DFT results

Crystal & Space group & Case & Functional & Remark & Result \\
\hline
ordered InSe₀.₇₅S₀.₂₅ & R3m & - & PBE+D3(BJ) & - & hole effective mass (harmonic mean over directions) 0.114 m₀; VRH shear modulus G 15.18 GPa; Hill-averaged Young's modulus 38.60 GPa; elastic stiffness c11 65.99 GPa; elastic stiffness c12 21.48 GPa; elastic stiffness c13 14.61 GPa \\
MgCdZnO₃ (magnesium cadmium zinc oxide) & Imm2 & - & MACE-MPA-0 (machine-learned potential) & - & average volume per atom 13.7 A^3/atom \\
InGaAlAs₃ (indium gallium aluminum arsenide) & Cm & (010) surface plane, slab thickness = 8.3 Å & HSE06@PBE & - & computed lowest direct band-gap energy E_dir 1.839 eV \\
Ge1 Si1 Ti1 & F222 & Al(Si) center, 1 out of 12 & MACE-MPA-0 (machine-learned potential) & - & substitution energy E_sub 0.17 eV \\
diamond-cubic germanium & - & (111) surface plane, H-capped slab of thickness 13.1 Å & PBEsol & - & electron affinity (EA) 4.06 eV \\
Al2 As1 In2 N3 & Pm & Si(As) center, 1 out of 4 & PBEsol & - & unit-cell edge length a 5.670 Å; cell parameter along the b axis 3.393 Å; lattice parameter c 6.348 Å; ⟨d⟩ from the doped site to its 4 NNs 2.463 Å; relative change in mean atomic volume -0.517 % \\
aluminium trichloride & C2/m & atomically thin sheet, 5-layer-thick film & r²SCAN+rVV10 & - & computed band-gap energy 5.84 eV \\
Mo1 S1 Se1 & - & Mo(Se)⁰ center in a sheet, 36 atoms per supercell & PBEsol & doubtful & electron affinity (EA) 5.09 eV \\
rock-salt rubidium bromide & - & (110) surface plane, slab thickness = 14.9 Å & r2SCAN & - & surface energy 0.23 J m-2 \\
Ti-Nb-Mo compound TiNbMo₂ & Imm2 & (010) surface plane, slab thickness = 8.8 Å & r²SCAN+rVV10 & doubtful: it includes the strain energy of another functional's geometry & surface energy 2.82 J m-2 \\
RbKBaSr5 & Amm2 & - & PBEsol & - & formation energy 0.12 eV atom⁻¹ \\
K2S & Fm-3m & (111) surface, 12.5 Å film & LDA & - & ionization energy 3.50 eV \\